Crystal, Case, Functional, Remark, Result
one Sn atom on free-standing monolayer h-BN with a six-atom hole (one ring), at the transition state for passing through, r²SCAN+rVV10, -, distance from the sheet's mid-plane 0.00 Å; Bader charge of Sn 0.96 e; Hirshfeld moment of Sn 0.00 μB; net spin moment 0 μB; shortest Sn-N distance 2.05 Å; deformation energy of the sheet 1.30 eV
"one Mo adatom on freestanding monolayer h-BN with a single V_B, in-plane lattice expanded by 4% biaxially", TS for passing through the sheet, r²SCAN+rVV10, -, distance from the sheet's mid-plane 0.00 Å; Bader charge of Mo 1.52 e; Hirshfeld moment of Mo 2.37 μB; net spin moment 3 μB; shortest Mo-N distance 1.87 Å; deformation energy of the sheet 0.64 eV
one Ir atom on free-standing pristine monolayer GaSe, where it lands, r²SCAN+rVV10, this method missed its lab check, distance from the sheet's mid-plane 4.00 Å
one O atom on free-standing pristine graphene, where it lands, r²SCAN+rVV10, -, distance from the sheet's mid-plane 1.45 Å; Bader charge of O -0.86 e; magnetic moment in the PAW sphere of O 0.00 μB; shortest distance from the guest O to the sheet's C 1.46 Å; largest displacement of an atom of the sheet 0.47 Å; net spin moment 0.00 μB
single Ru adatom on free-standing pristine graphene under 6% biaxial tensile strain, at its adsorption site, r²SCAN+rVV10, this method missed its lab check, distance from the sheet's mid-plane 1.63 Å
"one Ga atom on free-standing monolayer 1T-PtS2 with two S vacancies, one in each face and as close as they can be", at its deepest site, r²SCAN+rVV10, -, distance from the sheet's mid-plane 1.13 Å; Bader charge of Ga 0.83 e; Hirshfeld moment of Ga 0.09 μB; net spin moment 1 μB; shortest Ga-Pt distance 2.35 Å
one In atom adsorbed on suspended graphene with an SW(55-77) defect, at its adsorption site, r²SCAN+rVV10, this method missed its lab check; the atom heals the defect, distance from the sheet's mid-plane 2.51 Å
single In atom on suspended 1H-MoS₂ monolayer with a 21.8° 5-7 tilt grain boundary having S-S bonds, TS for passing through the sheet, r²SCAN+rVV10, -, distance from the sheet's mid-plane 2.02 Å; Bader charge of In 1.16 e; shortest In-S distance 2.40 Å; shortest In-Mo distance 3.14 Å; deformation energy of the sheet 2.50 eV
one Ga atom on free-standing pristine monolayer 1T-SnS2, at its deepest site, r²SCAN+rVV10, -, distance from the sheet's mid-plane 0.74 Å; Bader charge of Ga 1.32 e; shortest Ga-S distance 2.27 Å
"one Pd atom on suspended graphene with a H-saturated double vacancy, each of its 4 edge atoms bearing one H", TS for passing through the sheet, r²SCAN+rVV10, -, distance from the sheet's mid-plane 0.75 Å; Bader charge of Pd 0.36 e; shortest Pd-H distance 1.81 Å; shortest Pd-C distance 2.03 Å; deformation energy of the sheet 1.86 eV
one Pd atom on free-standing pristine monolayer 1H-MoSe2, at the transition state for passing through, r²SCAN+rVV10, -, distance from the sheet's mid-plane 0.29 Å; Bader charge of Pd -0.07 e; Hirshfeld moment of Pd 0.14 μB; net spin moment 0 μB; shortest Pd-Se distance 2.41 Å; shortest Pd-Mo distance 2.50 Å
single Sb atom on freestanding 1H-TaS₂ monolayer with an S divacancy formed by removing the top and bottom S atoms of one column, TS for passing through the sheet, rev-vdW-DF2, -, distance from the sheet's mid-plane 0.00 Å; Bader charge of Sb -0.48 e; Hirshfeld moment of Sb 0.00 μB; net spin moment 0 μB; shortest Sb-Ta distance 2.54 Å; deformation energy of the sheet 1.59 eV
one Pd atom on a free-standing pristine PtS₂ monolayer with the octahedral 1T structure, at its adsorption site, r²SCAN+rVV10, this method missed its lab check, distance from the sheet's mid-plane 2.72 Å
one Hf atom on free-standing pristine monolayer 1T-HfSe2, at the transition state for passing through, r²SCAN+rVV10, -, distance from the sheet's mid-plane 0.93 Å; Bader charge of Hf 1.56 e; shortest Hf-Se distance 2.49 Å; shortest Hf-Hf distance 2.91 Å; deformation energy of the sheet 5.22 eV
single Co atom on free-standing ML 1H-MoSe₂ with a pair of nearest-neighbour vacant Se columns, TS for passing through the sheet, r²SCAN+rVV10, -, distance from the sheet's mid-plane 1.90 Å; Bader charge of Co 0.33 e; Hirshfeld moment of Co 1.76 μB; net spin moment 3 μB; shortest Co-Se distance 2.23 Å; shortest Co-Mo distance 2.27 Å
single Cr adatom on a free-standing pristine InSe monolayer, at the global minimum of the potential energy surface, r²SCAN+rVV10, -, distance from the sheet's mid-plane 0.05 Å; Bader charge of Cr 0.61 e; Hirshfeld moment of Cr 3.77 μB; net spin moment 4 μB; shortest Cr-Se distance 2.47 Å; shortest Cr-In distance 2.70 Å
one Pd atom on free-standing monolayer h-BN with a six-atom hole (one ring), at its adsorption site, r²SCAN+rVV10, this method missed its lab check, distance from the sheet's mid-plane 0.01 Å
one In atom on a free-standing pristine HfS₂ monolayer with the octahedral 1T structure, TS for passing through the sheet, r²SCAN+rVV10, -, distance from the sheet's mid-plane 0.57 Å; Bader charge of In 0.43 e; Hirshfeld moment of In 0.21 μB; net spin moment 1 μB; shortest In-S distance 2.54 Å; shortest In-Hf distance 2.69 Å
one Rh atom on free-standing pristine monolayer 1T-PtSe2, where it lands, r²SCAN+rVV10, this method missed its lab check, distance from the sheet's mid-plane 2.67 Å
one Cd adatom on freestanding monolayer h-BN with a ring vacancy of six atoms whose 6 edge atoms each bear one H, TS for passing through the sheet, r²SCAN+rVV10, -, distance from the sheet's mid-plane 0.28 Å; Bader charge of Cd 0.15 e; Hirshfeld moment of Cd 0.00 μB; net spin moment 0 μB; shortest Cd-H distance 2.21 Å; deformation energy of the sheet 0.99 eV
"one Y atom on free-standing monolayer 1H-MoS2 with a 21.8° tilt boundary of pentagons and heptagons, with Mo-Mo bonds", where it lands, r²SCAN+rVV10, this method missed its lab check, distance from the sheet's mid-plane 2.43 Å
one V atom on free-standing graphene with a divacancy whose 4 rim atoms each carry one H, where it lands, r²SCAN+rVV10, this method missed its lab check, distance from the sheet's mid-plane 0.71 Å
one Ne atom on free-standing graphene with a six-atom hole (one ring) whose 6 rim atoms each carry one H, physisorbed, r²SCAN+rVV10, -, distance from the sheet's mid-plane 2.02 Å; lateral distance from the defect's centre 0.01 Å; Bader charge of Ne -0.01 e; shortest distance from the guest Ne to the sheet's H 2.72 Å; largest displacement of an atom of the sheet 0.02 Å; net spin moment 0.00 μB
single Ag atom on freestanding 1H-MoS₂ monolayer with an S divacancy formed by removing the top and bottom S atoms of one column, TS for passing through the sheet, r²SCAN+rVV10, -, distance from the sheet's mid-plane 0.00 Å; Bader charge of Ag -0.29 e; Hirshfeld moment of Ag 0.09 μB; net spin moment 1 μB; shortest Ag-Mo distance 2.50 Å; deformation energy of the sheet 4.77 eV
"one Pt atom on free-standing monolayer 1H-MoS2 with two S vacancies, one in each face and as close as they can be, at 6% biaxial tension", at the transition state for passing through, r²SCAN+rVV10, -, distance from the sheet's mid-plane 0.47 Å; Bader charge of Pt -0.81 e; shortest Pt-Mo distance 2.40 Å; deformation energy of the sheet 0.62 eV
single molybdenum atom on free-standing graphene with a V2(555-777) defect, at its adsorption site, r²SCAN+rVV10, this method missed its lab check, distance from the sheet's mid-plane 1.80 Å
single Sb atom on freestanding 1H-WSe₂ monolayer with an Se divacancy formed by removing the top and bottom Se atoms of one column, TS for passing through the sheet, r²SCAN+rVV10, -, distance from the sheet's mid-plane 1.27 Å; Bader charge of Sb -0.21 e; Hirshfeld moment of Sb 0.01 μB; net spin moment 1 μB; shortest Sb-W distance 2.60 Å; deformation energy of the sheet 5.21 eV
one Bi atom on defect-free freestanding single-layer 1H-TaS₂, TS for passing through the sheet, rev-vdW-DF2, -, distance from the sheet's mid-plane 0.78 Å; Bader charge of Bi 0.69 e; Hirshfeld moment of Bi 0.00 μB; net spin moment 0 μB; shortest Bi-S distance 2.41 Å; shortest Bi-Ta distance 2.75 Å
Hf adatom (single atom) on defect-free freestanding graphene, TS for passing through the sheet, r²SCAN+rVV10, -, distance from the sheet's mid-plane 0.50 Å; Bader charge of Hf 2.10 e; shortest Hf-C distance 2.01 Å; deformation energy of the sheet 13.82 eV
single W adatom on a free-standing pristine GaSe monolayer, at its adsorption site, r²SCAN+rVV10, this method missed its lab check, distance from the sheet's mid-plane 4.26 Å
isolated K atom on free-standing monolayer h-BN with a four-atom hole (one N and its 3 neighbours) passivated by one H on each of its 6 rim atoms, TS for passing through the sheet, r²SCAN+rVV10, -, distance from the sheet's mid-plane 1.03 Å; Bader charge of K 0.43 e; Hirshfeld moment of K 0.46 μB; net spin moment 1 μB; shortest K-H distance 2.34 Å; shortest K-N distance 2.82 Å
one Mn atom on substrate-free monolayer 1H-TaS₂ with one vacant Ta site, at its adsorption site, rev-vdW-DF2, the same calculation in r2SCAN+rVV10 missed its lab check, distance from the sheet's mid-plane 0.00 Å